Computed values

With PBEsol, we obtain for SnSi<sub>2</sub>O<sub>6</sub> in C2, no. 5 (biaxial ε<sub>∥</sub> = -0.8%, (001) plane) a calculated VBM–CBM gap of 3.32 eV.

With PBE, we obtain for Ni<sub>6</sub>TiSi<sub>2</sub> in P-6, no. 174 (at a pressure of 9 GPa) a calculated VBM–CBM gap of 0.00 eV.

Calculations on Fe<sub>2</sub>Pt<sub>3</sub> in R-3m, no. 166 (spin polarisation off) with PBEsol yield a calculated VBM–CBM gap of 0.00 eV.

With HSE06, we obtain for boron subphosphide (B<sub>6</sub>P) in R-3m, no. 166 (uniaxial strain ε = +1% along [0001]) a calculated VBM–CBM gap of 3.22 eV. Measurements on unstrained B6P (R-3m) find a band gap of 3.3 eV (300 K, indirect).

Calculations on MgZnGe<sub>2</sub>O<sub>6</sub> in C2/c, no. 15 (fixed MgZnSi<sub>2</sub>O<sub>6</sub> cell) with HSE06 yield a calculated VBM–CBM gap of 4.78 eV.

With PBE, we obtain for PbGe<sub>2</sub>C in P-6m2, no. 187 a calculated VBM–CBM gap of 0.00 eV.

With PBE0, we obtain for Ti<sub>4</sub>PdPt<sub>3</sub>Ge<sub>4</sub> in P-43m, no. 215 a calculated VBM–CBM gap of 2.09 eV.

Calculations on ordered ZnS<sub>0.5</sub>Se<sub>0.5</sub> in P3m1, no. 156 (biaxial ε<sub>∥</sub> = +1.2%, (0001) plane) with LDA yield a calculated VBM–CBM gap of 1.36 eV.

With HSE03, we obtain for Sn<sub>4</sub>GeS<sub>3</sub>Te<sub>2</sub> in R3m, no. 160 (remark: doubtful: the gap is so narrow that the bands may be crossed or inverted) a calculated VBM–CBM gap of 0.05 eV.

With HSE06+D3(BJ), we obtain for theta-Al2O3 in C2/m (+2.25% shear strain between [001] and [010]) a calculated VBM–CBM gap of 6.27 eV. As measured, unstrained Al2O3 (θ, C2/m) has a band gap of 7.4 eV.

Calculations on aluminum nitride (AlN) with GW (G0W0 from PBE) yield a calculated VBM–CBM gap of 5.99 eV. In the lab, it shows a band gap of 5.9 eV (hexagonal, 293 K).

Calculations on InGa<sub>2</sub>Bi<sub>3</sub> in P3m1, no. 156 (biaxial ε<sub>∥</sub> = +1.6%, (0001) plane) with PBEsol+D3 yield a calculated VBM–CBM gap of 0.00 eV.